Relaxed structures from a DFT study of these cases:
- a 2-atom Bi cluster on bare rutile TiO2(110)
- a single Bi adatom on bare rutile TiO2(110)
- a 3-atom Bi cluster on bare rutile TiO2(110)
- a 4-atom Bi cluster on bare rutile TiO2(110)
- a 5-atom Bi cluster on bare rutile TiO2(110)
- a 6-atom Bi cluster on bare rutile TiO2(110)

They can include metastable forms and reference structures, such as a clean host or a free molecule. Learned potentials proposed many of the starting structures, and made any amorphous part.

A slab (Bi6H12O78Ti36, net moment 1 μB), relaxed in PBEsol with the first 54 atoms held:
132
Lattice="10.9719 0 0 3.3121 10.4601 0 0 0 28.6" pbc="T T F"
H 0.693 0.504 2
H 3.074 2.247 2
H 5.455 3.991 2
H 7.836 5.734 2
H 10.216 7.477 2
H 12.597 9.221 2
H 6.2 1.511 2.433
O 2.484 1.582 2.391
O 4.865 3.325 2.391
H 8.581 3.255 2.433
H 10.962 4.998 2.433
O 7.245 5.068 2.391
H 2.371 6.741 2.433
O 9.626 6.812 2.391
H 4.751 8.485 2.433
O 12.007 8.555 2.391
H 7.132 10.228 2.433
O 3.415 10.298 2.391
O 6.676 0.872 3.001
O 9.057 2.615 3.001
O 11.438 4.358 3.001
O 2.846 6.102 3.001
O 5.227 7.845 3.001
O 7.608 9.588 3.001
Ti 0 0 4.27
Ti 5.486 0 4.27
O 9.032 0.152 4.27
O 4.321 1.591 4.27
Ti 2.381 1.743 4.27
Ti 7.867 1.743 4.27
O 11.413 1.895 4.27
O 6.701 3.335 4.27
Ti 4.761 3.487 4.27
Ti 10.247 3.487 4.27
O 2.821 3.639 4.27
O 9.082 5.078 4.27
Ti 1.656 5.23 4.27
Ti 7.142 5.23 4.27
O 5.202 5.382 4.27
O 11.463 6.822 4.27
Ti 4.037 6.973 4.27
Ti 9.523 6.973 4.27
O 7.583 7.125 4.27
O 2.871 8.565 4.27
Ti 6.417 8.717 4.27
Ti 11.903 8.717 4.27
O 9.964 8.869 4.27
O 5.252 10.308 4.27
O 6.676 0.872 5.538
O 9.057 2.615 5.538
O 11.438 4.358 5.538
O 2.846 6.102 5.538
O 5.227 7.845 5.538
O 7.608 9.588 5.538
O 2.401 1.727 6.307
O 4.771 3.46 6.311
O 7.169 5.209 6.3
O 9.56 6.967 6.31
O 11.929 8.704 6.307
O 3.33 10.452 6.314
Ti 5.952 4.336 7.431
Ti 8.371 6.108 7.431
Ti 1.215 0.869 7.494
Ti 3.546 2.575 7.524
O 2.434 4.189 7.546
O 4.819 5.926 7.529
O 7.19 7.663 7.529
Ti 10.777 7.87 7.524
O 9.566 9.411 7.545
Ti 13.106 9.578 7.493
O 8.636 0.703 7.557
Ti 6.693 0.871 7.597
O 4.739 1.016 7.567
O 11.017 2.446 7.558
O 7.118 2.765 7.558
Ti 11.443 4.349 7.597
O 9.51 4.517 7.558
Ti 2.862 6.082 7.587
O 11.895 6.257 7.567
Ti 5.239 7.838 7.572
O 3.303 7.998 7.559
Ti 7.631 9.573 7.587
O 5.673 9.734 7.559
Ti 9.072 2.605 7.656
O 4.788 3.486 8.842
O 7.161 5.218 8.838
O 9.529 6.958 8.842
O 3.33 10.45 8.844
O 2.392 1.744 8.855
O 11.913 8.716 8.855
O 6.681 0.848 9.533
O 9.06 2.621 9.549
O 11.469 4.354 9.533
O 2.908 6.089 9.531
O 5.261 7.81 9.544
O 7.612 9.533 9.531
Ti 10.97 0.015 10.637
Ti 4.783 3.479 10.624
Ti 7.166 5.21 10.612
Ti 9.536 6.959 10.624
Ti 2.426 1.689 10.771
Ti 4.033 6.936 10.826
Ti 6.466 8.718 10.826
Ti 11.954 8.666 10.771
Ti 5.602 0.019 10.89
O 9.086 0.121 10.914
O 4.347 1.613 10.939
O 11.437 1.843 10.914
O 2.898 3.615 10.948
Ti 12.586 5.134 10.89
O 11.446 6.812 10.939
O 2.888 8.573 10.914
O 9.975 8.797 10.947
O 5.251 10.304 10.914
Ti 7.905 1.75 10.988
O 6.699 3.359 10.984
Ti 10.241 3.461 10.988
O 9.072 5.096 10.984
O 5.255 5.336 10.972
O 7.622 7.07 10.972
O 6.702 0.822 12.069
O 9.087 2.587 12.088
O 11.489 4.327 12.069
O 2.862 6.114 12.089
O 5.241 7.837 12.081
O 7.602 9.586 12.089
Bi 2.128 1.909 13.816
Bi 11.832 9.016 13.816
Bi 2.276 6.508 14.185
Bi 7.404 10.263 14.185
Bi 5.264 7.806 14.25
Bi 3.522 10.185 14.719

A slab (Bi6H12O78Ti36, net moment 1.1 μB), relaxed in rev-vdW-DF2 with the first 54 atoms held:
132
Lattice="10.9719 0 0 3.3121 10.4601 0 0 0 28.6" pbc="T T F"
H 0.693 0.504 2
H 3.074 2.247 2
H 5.455 3.991 2
H 7.836 5.734 2
H 10.216 7.477 2
H 12.597 9.221 2
H 6.2 1.511 2.433
O 2.484 1.582 2.391
O 4.865 3.325 2.391
H 8.581 3.255 2.433
H 10.962 4.998 2.433
O 7.245 5.068 2.391
H 2.371 6.741 2.433
O 9.626 6.812 2.391
H 4.751 8.485 2.433
O 12.007 8.555 2.391
H 7.132 10.228 2.433
O 3.415 10.298 2.391
O 6.676 0.872 3.001
O 9.057 2.615 3.001
O 11.438 4.358 3.001
O 2.846 6.102 3.001
O 5.227 7.845 3.001
O 7.608 9.588 3.001
Ti 0 0 4.27
Ti 5.486 0 4.27
O 9.032 0.152 4.27
O 4.321 1.591 4.27
Ti 2.381 1.743 4.27
Ti 7.867 1.743 4.27
O 11.413 1.895 4.27
O 6.701 3.335 4.27
Ti 4.761 3.487 4.27
Ti 10.247 3.487 4.27
O 2.821 3.639 4.27
O 9.082 5.078 4.27
Ti 1.656 5.23 4.27
Ti 7.142 5.23 4.27
O 5.202 5.382 4.27
O 11.463 6.822 4.27
Ti 4.037 6.973 4.27
Ti 9.523 6.973 4.27
O 7.583 7.125 4.27
O 2.871 8.565 4.27
Ti 6.417 8.717 4.27
Ti 11.903 8.717 4.27
O 9.964 8.869 4.27
O 5.252 10.308 4.27
O 6.676 0.872 5.538
O 9.057 2.615 5.538
O 11.438 4.358 5.538
O 2.846 6.102 5.538
O 5.227 7.845 5.538
O 7.608 9.588 5.538
O 2.4 1.731 6.318
O 4.771 3.463 6.322
O 7.168 5.211 6.31
O 9.558 6.968 6.321
O 11.926 8.706 6.318
O 3.329 10.454 6.324
Ti 1.212 0.874 7.513
Ti 3.546 2.575 7.548
Ti 5.951 4.337 7.452
Ti 8.37 6.109 7.452
Ti 10.776 7.87 7.548
Ti 13.102 9.582 7.512
O 8.637 0.704 7.581
Ti 6.692 0.869 7.626
O 4.738 1.019 7.588
O 11.016 2.446 7.581
O 7.117 2.768 7.583
O 2.433 4.19 7.567
Ti 11.445 4.349 7.626
O 9.507 4.518 7.583
O 4.817 5.928 7.551
Ti 2.862 6.087 7.611
O 11.892 6.258 7.587
O 7.189 7.665 7.551
Ti 5.238 7.84 7.603
O 3.3 7.999 7.58
O 9.566 9.413 7.567
Ti 7.627 9.575 7.611
O 5.672 9.736 7.579
Ti 9.067 2.611 7.7
O 2.393 1.743 8.888
O 4.787 3.488 8.877
O 7.158 5.222 8.876
O 9.527 6.959 8.877
O 11.914 8.715 8.889
O 3.331 10.449 8.876
O 6.681 0.853 9.572
O 9.057 2.626 9.596
O 11.464 4.357 9.572
O 2.905 6.093 9.568
O 5.26 7.811 9.581
O 7.609 9.538 9.568
Ti 0.004 0.005 10.674
Ti 4.782 3.479 10.667
Ti 7.161 5.216 10.657
Ti 9.535 6.96 10.667
Ti 2.41 1.707 10.818
Ti 11.94 8.685 10.818
Ti 5.588 0.028 10.933
Ti 12.581 5.148 10.933
Ti 4.028 6.939 10.883
Ti 6.463 8.722 10.882
O 9.082 0.127 10.966
O 4.344 1.613 10.987
O 11.433 1.848 10.966
O 6.698 3.358 11.037
O 2.893 3.62 10.994
O 9.072 5.096 11.037
O 5.251 5.34 11.028
O 11.446 6.814 10.988
O 7.62 7.075 11.028
O 2.887 8.576 10.969
O 9.972 8.803 10.994
O 5.248 10.305 10.969
Ti 7.899 1.753 11.053
Ti 10.239 3.466 11.054
O 6.694 0.822 12.135
O 11.489 4.336 12.135
O 5.238 7.841 12.144
O 9.086 2.587 12.166
O 2.861 6.11 12.151
O 7.606 9.585 12.151
Bi 2.164 1.922 13.902
Bi 11.816 8.992 13.902
Bi 2.267 6.451 14.277
Bi 5.29 7.77 14.331
Bi 7.466 10.257 14.276
Bi 3.531 10.179 14.826

A slab (Bi6H12O78Ti36, net moment 0.5 μB), relaxed in PBEsol with the first 54 atoms held:
132
Lattice="10.9719 0 0 3.3121 10.4601 0 0 0 28.6" pbc="T T F"
H 0.693 0.504 2
H 3.074 2.247 2
H 5.455 3.991 2
H 7.836 5.734 2
H 10.216 7.477 2
H 12.597 9.221 2
H 6.2 1.511 2.433
O 2.484 1.582 2.391
O 4.865 3.325 2.391
H 8.581 3.255 2.433
H 10.962 4.998 2.433
O 7.245 5.068 2.391
H 2.371 6.741 2.433
O 9.626 6.812 2.391
H 4.751 8.485 2.433
O 12.007 8.555 2.391
H 7.132 10.228 2.433
O 3.415 10.298 2.391
O 6.676 0.872 3.001
O 9.057 2.615 3.001
O 11.438 4.358 3.001
O 2.846 6.102 3.001
O 5.227 7.845 3.001
O 7.608 9.588 3.001
Ti 0 0 4.27
Ti 5.486 0 4.27
O 9.032 0.152 4.27
O 4.321 1.591 4.27
Ti 2.381 1.743 4.27
Ti 7.867 1.743 4.27
O 11.413 1.895 4.27
O 6.701 3.335 4.27
Ti 4.761 3.487 4.27
Ti 10.247 3.487 4.27
O 2.821 3.639 4.27
O 9.082 5.078 4.27
Ti 1.656 5.23 4.27
Ti 7.142 5.23 4.27
O 5.202 5.382 4.27
O 11.463 6.822 4.27
Ti 4.037 6.973 4.27
Ti 9.523 6.973 4.27
O 7.583 7.125 4.27
O 2.871 8.565 4.27
Ti 6.417 8.717 4.27
Ti 11.903 8.717 4.27
O 9.964 8.869 4.27
O 5.252 10.308 4.27
O 6.676 0.872 5.538
O 9.057 2.615 5.538
O 11.438 4.358 5.538
O 2.846 6.102 5.538
O 5.227 7.845 5.538
O 7.608 9.588 5.538
O 2.402 1.73 6.312
O 4.782 3.473 6.311
O 7.166 5.22 6.314
O 9.543 6.96 6.316
O 11.921 8.701 6.314
O 3.331 10.446 6.313
Ti 1.208 0.862 7.466
O 11.025 2.44 7.545
Ti 3.59 2.607 7.467
Ti 5.973 4.353 7.463
Ti 8.354 6.095 7.478
Ti 10.727 7.834 7.476
Ti 13.108 9.578 7.465
O 8.638 0.693 7.552
Ti 6.69 0.862 7.612
O 4.742 1.028 7.566
Ti 9.071 2.603 7.629
O 7.121 2.769 7.568
O 2.43 4.183 7.552
Ti 11.454 4.348 7.589
O 9.505 4.516 7.568
O 4.809 5.926 7.554
Ti 2.86 6.093 7.612
O 11.884 6.255 7.569
O 7.194 7.672 7.555
Ti 5.239 7.835 7.629
O 3.288 7.999 7.566
O 9.571 9.414 7.555
Ti 7.622 9.58 7.588
O 5.674 9.748 7.559
O 2.395 1.737 8.854
O 4.773 3.478 8.85
O 7.151 5.22 8.852
O 9.543 6.971 8.862
O 11.916 8.71 8.857
O 3.326 10.453 8.852
O 9.091 2.587 9.543
O 11.461 4.33 9.545
O 5.24 7.847 9.543
O 7.617 9.58 9.546
O 6.7 0.856 9.557
O 2.867 6.09 9.557
Ti 2.402 1.733 10.639
Ti 4.778 3.473 10.633
Ti 7.157 5.217 10.64
Ti 11.917 8.701 10.642
Ti 3.324 10.444 10.636
Ti 9.533 6.955 10.657
Ti 7.844 1.695 10.929
Ti 10.317 3.483 10.854
O 9.072 5.088 10.943
Ti 4.01 6.932 10.929
Ti 6.462 8.749 10.854
Ti 5.512 0 10.992
O 9.079 0.108 10.997
O 4.309 1.609 10.994
O 11.453 1.848 10.995
O 6.688 3.349 10.975
O 2.859 3.589 11.001
Ti 1.69 5.217 10.991
O 5.236 5.33 10.983
O 11.461 6.845 11.003
O 7.614 7.079 10.951
O 2.869 8.589 10.989
O 10.01 8.826 11.01
O 5.244 10.327 10.989
O 6.702 0.872 12.089
O 9.061 2.635 12.103
O 11.42 4.364 12.085
O 2.877 6.094 12.089
O 5.269 7.812 12.103
O 7.629 9.539 12.085
Bi 8.77 3.309 14.185
Bi 10.391 5.737 14.171
Bi 5.823 7.329 14.186
Bi 8.625 8.148 14.173
Bi 6.099 4.441 14.699
Bi 8.183 5.969 16.385

A slab (Bi6H12O78Ti36, net moment 0.6 μB), relaxed in rev-vdW-DF2 with the first 54 atoms held:
132
Lattice="10.9719 0 0 3.3121 10.4601 0 0 0 28.6" pbc="T T F"
H 0.693 0.504 2
H 3.074 2.247 2
H 5.455 3.991 2
H 7.836 5.734 2
H 10.216 7.477 2
H 12.597 9.221 2
H 6.2 1.511 2.433
O 2.484 1.582 2.391
O 4.865 3.325 2.391
H 8.581 3.255 2.433
H 10.962 4.998 2.433
O 7.245 5.068 2.391
H 2.371 6.741 2.433
O 9.626 6.812 2.391
H 4.751 8.485 2.433
O 12.007 8.555 2.391
H 7.132 10.228 2.433
O 3.415 10.298 2.391
O 6.676 0.872 3.001
O 9.057 2.615 3.001
O 11.438 4.358 3.001
O 2.846 6.102 3.001
O 5.227 7.845 3.001
O 7.608 9.588 3.001
Ti 0 0 4.27
Ti 5.486 0 4.27
O 9.032 0.152 4.27
O 4.321 1.591 4.27
Ti 2.381 1.743 4.27
Ti 7.867 1.743 4.27
O 11.413 1.895 4.27
O 6.701 3.335 4.27
Ti 4.761 3.487 4.27
Ti 10.247 3.487 4.27
O 2.821 3.639 4.27
O 9.082 5.078 4.27
Ti 1.656 5.23 4.27
Ti 7.142 5.23 4.27
O 5.202 5.382 4.27
O 11.463 6.822 4.27
Ti 4.037 6.973 4.27
Ti 9.523 6.973 4.27
O 7.583 7.125 4.27
O 2.871 8.565 4.27
Ti 6.417 8.717 4.27
Ti 11.903 8.717 4.27
O 9.964 8.869 4.27
O 5.252 10.308 4.27
O 6.676 0.872 5.538
O 9.057 2.615 5.538
O 11.438 4.358 5.538
O 2.846 6.102 5.538
O 5.227 7.845 5.538
O 7.608 9.588 5.538
O 2.4 1.733 6.323
O 4.779 3.475 6.321
O 7.164 5.221 6.323
O 9.542 6.963 6.325
O 11.92 8.704 6.324
O 3.33 10.449 6.323
Ti 1.206 0.866 7.488
Ti 3.587 2.609 7.49
Ti 5.97 4.354 7.484
Ti 8.351 6.097 7.495
Ti 10.727 7.838 7.496
Ti 13.108 9.581 7.487
O 8.637 0.695 7.574
Ti 6.689 0.864 7.644
O 4.74 1.03 7.588
O 11.024 2.442 7.568
O 7.118 2.772 7.588
O 2.429 4.185 7.575
Ti 11.452 4.351 7.615
O 9.503 4.518 7.588
O 4.808 5.927 7.575
Ti 2.859 6.094 7.644
O 11.882 6.258 7.59
O 7.193 7.673 7.575
O 3.287 8.002 7.586
O 9.57 9.415 7.577
Ti 7.621 9.582 7.615
O 5.673 9.75 7.58
Ti 9.069 2.605 7.659
Ti 5.238 7.837 7.658
O 2.393 1.739 8.889
O 4.771 3.481 8.883
O 7.15 5.223 8.882
O 9.54 6.973 8.893
O 11.915 8.712 8.891
O 3.324 10.456 8.887
O 6.699 0.86 9.597
O 9.086 2.592 9.579
O 11.456 4.336 9.586
O 2.866 6.094 9.597
O 5.238 7.847 9.579
O 7.616 9.58 9.586
Ti 2.397 1.736 10.684
Ti 4.774 3.476 10.676
Ti 7.155 5.219 10.678
Ti 9.533 6.961 10.695
Ti 11.916 8.706 10.685
Ti 3.323 10.448 10.681
Ti 10.31 3.493 10.908
Ti 6.462 8.747 10.908
O 9.075 0.113 11.047
O 4.309 1.61 11.043
Ti 7.842 1.698 10.979
O 11.449 1.853 11.045
O 6.689 3.352 11.027
O 9.07 5.09 11.003
O 5.235 5.337 11.034
Ti 4.007 6.936 10.979
O 7.611 7.083 11.009
O 2.867 8.589 11.04
O 5.243 10.328 11.039
Ti 5.506 0.002 11.053
O 2.857 3.595 11.052
Ti 1.684 5.221 11.054
O 11.458 6.845 11.054
O 10.005 8.829 11.06
O 6.7 0.876 12.159
O 9.061 2.634 12.163
O 11.419 4.36 12.152
O 2.877 6.098 12.159
O 5.265 7.818 12.163
O 7.623 9.544 12.152
Bi 8.757 3.267 14.269
Bi 10.397 5.722 14.312
Bi 5.779 7.336 14.269
Bi 8.616 8.156 14.31
Bi 6.05 4.41 14.757
Bi 8.138 5.94 16.521
